Computed values

DFT-PBEsol run on cubic NiAl intermetallic [#221], atomic fluorine adsorbed on the (110) surface, unreconstructed vicinal (5 4 -1) surface, steps along [1-11], terrace width 10.5 Å, one F per 9.9 Å of step length, F at a step site, bound to 1 step-edge Al (remark: not checked against measurements; on a coarse k-mesh; may be a saddle) finished: E − E(most stable step site) = 0.20 eV
HSE06 ΔSCF on r2SCAN+rVV10 geometries run on bare hexagonal La2O3(0001), O atom (bonded to Ru) of intact adsorbed RuO4, coverage 0.83 per nm² (remark: its lab check passed, but had no case like this; a little less sure, as it converged slowly) finished: BE(O 1s) relative to E_vac of the surface prior to adsorption (single-line experimental calibration) = 535.26 eV
RPBE on rescaled r2SCAN geometries run on ZrSi2 [Cmcm], interstitial P, P takes a site of Si and pushes that atom out, under 1 bar each of PH3 and H2, if no compound forms (remark: not checked against measurements) finished: log10 of the equilibrium concentration of dissolved P in atoms per host atom at 100 °C = -39.3, log10 of the equilibrium concentration of dissolved P in atoms per host atom at 400 °C = -21.3, log10 of the equilibrium concentration of dissolved P in atoms per host atom at 800 °C = -12.8
DFT-r2SCAN run on Zr diffusion along the Σ7 (21-30)[0001] symmetric tilt grain boundary in hcp Ru (remark: this method missed its lab check; may depend on the cell's width) finished: diffusion barrier of the Zr interstitial or interstitialcy along [0001] = 4.02 eV
r2SCAN molecular dynamics run on aminated monoclinic HfO2(001), with 3.8 bridging NH2 and 3.8 bridging OH per nm², then modified (added HCl: 1.9 per nm²), recoil ejection of HfCl from the surface, Hf at z_top − 3.18 Å (z_top = highest atom), HfCl kicked as one unit along the outward normal with its shared ligands, bonded to the surface via 6 Hf-O and 1 Cl-Hf, A = 1.06 nm², T = 0 K, 25.11 eV recoil, single trajectory, fragment = kicked atoms + ligands that went with them − any that came off (remark: may be off, as the trajectory didn't conserve energy well) finished: normal kinetic energy of the departing fragment at 104.8 fs = 4.50 eV, normal kinetic energy of the departing fragment at 133.3 fs = 2.52 eV, normal kinetic energy of the departing fragment at 167.43 fs = 2.19 eV, normal kinetic energy of the departing fragment at 204.72 fs = 1.34 eV, normal kinetic energy of the departing fragment at 255.43 fs = 0.83 eV, normal kinetic energy of the departing fragment at 309.36 fs = 0.77 eV
DFT-r2SCAN run on Nb, V_{Nb}-mediated Pd_{Nb} diffusion, path: the lowest for long-range travel (remark: an unconfirmed saddle; the same calculation in PBEsol missed its lab check) finished: migration volume ΔVm = ∂Em/∂P = 0.9 Å^3, strain derivative of the migration barrier for biaxial strain in the (110) plane (tensile positive), minimum over orientations = -81 meV/%, strain derivative of the migration barrier for biaxial strain in the (110) plane (tensile positive), maximum over orientations = 72 meV/%, change in migration barrier per unit tensile strain, uniaxial stress along [100] = -3 meV/%
TASK on r2SCAN geometries run on ZnSe:I (F-43m, N_I = 6.9×10²⁰ cm⁻³, 3.12% of Se sites), periodic dopants in the neutral charge state, lattice vectors of the r2SCAN-relaxed undoped host, spin-orbit effects omitted (remark: the same calculation in HSE06 missed its lab check) finished: calculated electron-induced band gap change in the pristine host (jellium model, equal carrier density) = -0.043 eV
HSE06 on r2SCAN geometries run on amorphous 1:3:6 indium-gallium-zinc oxide, O atom (bonded to 1 Ga and 2 Zn; to 1 In, 1 Ga and 1 Zn without the defect; 1.70 Å from the defect) at an O vacancy (charge +2; the missing O was bonded to 1 Ga and 3 Zn; nearest metals Zn at 2.0 Å, Zn at 2.1 Å, Zn at 2.1 Å, Ga at 2.5 Å and Zn at 3.2 Å) (remark: such values missed their lab check; a learned potential made the glass) finished: ¹⁷O QCC (C_Q) = -5.62 MHz
harmonic transition-state theory on RPBE//rev-vdW-DF2 run on the reaction Ti(CH3)2Cp2* + H* → Ti(CH3)Cp2* + CH4* on N/Ti-terminated TiN(100) finished: log10 of the forward rate coefficient in s⁻¹ per surface site at 200 °C, for unit coverages of the reactants = 2.8, log10 of the forward rate coefficient in s⁻¹ per surface site at 300 °C, for unit coverages of the reactants = 4.5, log10 of the forward rate coefficient in s⁻¹ per surface site at 400 °C, for unit coverages of the reactants = 5.7, log10 of the reverse rate coefficient in s⁻¹ per surface site at 300 °C, for unit coverages of the reacting species = -0.3
DFT-r2SCAN run on Ta at the (221)[1-10] Σ9 STGB of fcc Rh, substitutional at Rh site, 2.31 solute atoms/nm² finished: shortest Ta-Rh contact = 2.65 Å, tantalum solute charge by Bader partitioning = 1.64 e, GB expansion along the plane normal, referenced to the clean GB = 0.04 Å
DFT-r2SCAN run on 4H-SiC, vacancy-sulfur pair (V_{C}–S_{C}), most stable geometry for each charge state (remark: not checked against measurements) finished: trace of the relaxation volume tensor for q = +2, EF at the VBM = 8.3 Å^3, defect relaxation volume in charge state +2 at EF = E_CBM = 9.1 Å^3, dE_f/dε_∥ ((001) biaxial strain, tension positive, charge state +2, EF = E_VBM) = -169 meV/%, dE_f/dε for uniaxial stress ∥ [100] (ε > 0 in tension, q = +2, EF = E_VBM, min. over orientations) = -82 meV/%, upper limit over orientations of the formation energy vs. tensile strain slope, uniaxial stress along [100], charge +2, Fermi energy at the valence band edge = -40 meV/%
HSE06 on r2SCAN+rVV10 geometries run on layered hexagonal phase of AlN containing gallium at 12.5% and yttrium at 12.5% of the cation sites, constrained to stay flat, fully relaxed Al36Ga6Y6N48 supercell, one special quasi-random structure (remark: not checked against measurements) finished: valence band edge relative to the wurtzite VBM, with levels aligned at the anions = 0.99 eV, LUMO level relative to the wurtzite phase's LUMO, aligned at the anions = 0.13 eV
r2SCAN with semicore states run on amorphous In-Ga-Zn oxide (In:Ga:Zn = 2:1:3), Zn atom (bonded to 4 O at 1.93 to 2.03 Å), defect-free, quenched sample 5 (remark: such values missed their lab check; a learned potential made the glass) finished: ⁶⁷Zn quadrupole coupling constant (C_Q) = 16.0 MHz
r2SCAN+rVV10//rev-vdW-DF2 run on CH3O adsorbed on Mo(110) precovered with 2.9 (CH3)3CN per nm², 1.75 nm² cell (remark: the same calculation in rev-vdW-DF2 missed its lab check on clean surfaces) finished: ΔE_form with CH4, H2O and H2 gases as the energy reference = -0.27 eV
RPBE//r2SCAN+rVV10 run on clean CoO(100) surface, ligand transfer O* + SF4 → O-SF3* + F*, which hands F to a top Co atom (originally bonded to 5 O), simulation cell with a 1.42 nm² cross-section parallel to the surface (remark: not checked against measurements; includes a rearrangement of the surface; other bonds change too) finished: reaction energy from the separated reactants to the product, at the best site found = -0.66 eV
r2SCAN+rVV10 run on α-cristobalite SiO2(101) with 4.9 F per nm², ligand transfer F* + TiBr4 → Br* + TiFBr3, which hands Br to a top Si atom (originally bonded to 3 O and 1 F), 1.63 nm² cell finished: length of the newly formed Br-Si bond in the product = 2.17 Å
G0W0@ωB97X-D3(BJ)//ωB97X-D3(BJ) run on gaseous tBu-amd, name: the neutral radical of the N,N'-di-tert-butylacetamidinato ligand (remark: not checked against measurements) finished: ionization energy of occupied level 31, counted from the highest, degenerate levels grouped = 27.2 eV, ionization energy of occupied level 32, counted from the highest, degenerate levels grouped = 28.9 eV
ωB97M-V/SMD//B3LYP-D4 run on formation of ZrF2Cl(OH) and Zr(OH)4 from HCl and Zr(OH)3(OZrF2(OH)) in an aqueous medium, non-ionized species at 1 mol·L⁻¹ in pure water, solvent not modeled explicitly (remark: checked against only a few measurements) finished: free energy of reaction ΔGr (T = 25 °C) = -19.2 kJ/mol, electronic energy change of the reaction = -1.1 kJ/mol
r2SCAN on r2SCAN+rVV10 geometries run on hydrogenated amorphous silicon, with 10% H (modelled as H12Si108), reaction Si-Si + HCl → Si-Cl + H-Si of one molecule with one Si-Si bond, at one 2.29 Å bond picked as typical, with the attacked Si bonded to 1 H and 3 Si, and the leaving Si to 4 Si at angles of 103°, 113° and 123° to the bond (remark: not checked against measurements; a learned potential made the glass; some cells of the glass have a lower form) finished: reactant complex energy with respect to the isolated molecule and the empty glass = 1.17 eV
HSE06 on r2SCAN geometries run on amorphous In-Ga-Zn oxide (In:Ga:Zn = 1:1:4), Zn atom (bonded to 4 O; to 5 O without the defect; 2.70 Å from the defect) at interstitial H (charge -1; as a hydroxyl; nearest metals Zn at 2.3 Å, Zn at 2.7 Å, Zn at 2.7 Å, Ga at 2.8 Å and In at 2.8 Å) (remark: such values missed their lab check; a learned potential made the glass; metals trap two of the electrons, and in HSE06 such forms are almost never as stable as charge +1; includes a lasting rearrangement of the glass) finished: ⁶⁷Zn quadrupole coupling constant (C_Q) = 24.6 MHz
r2SCAN+rVV10 run on zinc blende ZnO with Hf on 4.17% of the cation sites and compensating vacancies on 4.17% of the cation sites, stress-free, one quasi-random Zn44Hf2O48 cell finished: volume/cation = 23.28 Å^3
ωB97X-D3(BJ) run on gaseous W(CH3O)2F4 finished: molecular dipole moment = 2.52 D
DD-RSH-CAM run on triclinic ordered GeSe0.75S0.25 [#2], tin at the sulfur position, ordered alloy (remark: a lower state may be missing; a charge may not be stable) finished: PL FWHM (300 K, hole capture, initial charge -1) = 0.24 eV
PW6B95-D3(BJ)//ωB97X-D3(BJ) run on gas-phase reaction Sc(OH)Cl2 + H2O → Sc(OH)2Cl + HCl (remark: the same calculation in ωB97M-V missed its lab check on transition metals' reaction enthalpies) finished: 298 K reaction enthalpy = 36.7 kJ/mol
r2SCAN with HSE06 band edges run on α-Ga2O3 [#167], interstitial manganese, using elemental reference phases for the atomic chemical potentials (remark: a lower state may be missing; an unsure finite-size correction; not checked against measurements) finished: formation energy (EF = Eg/2) = -0.23 eV, favoured charge state with the Fermi energy at the middle of the band gap = 3 e
LAK on r2SCAN geometries run on amorphous In-Ga-O with In:Ga = 1:1, In atom (bonded to 5 O; 3.84 Å from the defect) (the lower in coupling of 2 such) at an O vacancy holding one H (charge +1; as H on metal; the missing O was bonded to 1 In and 2 Ga; nearest metals Ga at 1.6 Å, In at 2.1 Å, Ga at 2.1 Å, In at 3.5 Å and Ga at 3.7 Å) (remark: such values missed their lab check, which had only other elements; a learned potential made the glass) finished: ¹¹⁵In NMR quadrupolar coupling parameter C_Q = 137 MHz
HSE06 (relaxed in HSE06) run on substitutional fluorine impurity (F_O) in an amorphous oxide of In and Zn in the atomic ratio 1:2, O site originally coordinated by two Zn at 1.96 and 2.03 Å and two In at 2.06 and 2.46 Å (remark: a learned potential made the glass; not checked against measurements; one site in one model) finished: Fermi level, counted upwards from the conduction band minimum, at which the ion takes two electrons and parts into a neutral O vacancy and a distant ion (charge +1) = 0.65 eV
DD-PBE0 on r2SCAN+rVV10 geometries run on Bi/K co-doped perovskite SrHfO3 (1 Bi_Sr + 1 K_Sr per 8 f.u.), lowest in energy of the configurations tested, no applied stress, space group Pm (remark: not checked against measurements) finished: calculated VBM–CBM gap = 6.1 eV
DD-PBE0 on HSE06 geometries run on AlN (aluminum nitride), palladium at the aluminum position, charge -2, spin 1/2, about Cs symmetry, nucleus: Al with 4 N at 1.89 Å, 5.04 Å from the atom with the most spin finished: ²⁷Al quadrupolar coupling constant = 0.13 MHz, net spin within the atom's Voronoi cell = 0.004 electrons
DFT-HSE06 run on tetragonal ZrSiO4 [#141], boron at the oxygen position finished: shortest B–Si separation, defect charge -3 = 1.78 Å, displacement of B from the lattice site in charge state -3 = 0.16 Å
r2SCAN+rVV10 run on single Pt adatom on the Cu(110) surface finished: adatom–Cu bond length (shortest) at the most stable site = 2.45 Å, adsorption height at the most stable site, measured from the clean surface's topmost atom = 1.21 Å, Bader charge q in the most favorable site = -0.59 e, Hirshfeld spin moment (absolute value) of the adsorbed atom at its global-minimum adsorption site = 0.00 μ_B
RPBE//rev-vdW-DF2 run on W(CH3)6* → W(CH2)(CH3)5* + H* on Si-terminated tetragonal WSi2(112) with 14.5 preadsorbed Si atoms/nm², 1.24 nm² of surface per periodic cell (remark: the search may have missed a lower arrangement of the layer; a lower path, on which other bonds change too, may exist; the barrier may be too low, as DFT didn't follow the whole path; it binds differently on the clean surface; the clean surface's value is doubtful) finished: change in apparent activation energy relative to the clean surface, both measured from the gas phase = 0.82 eV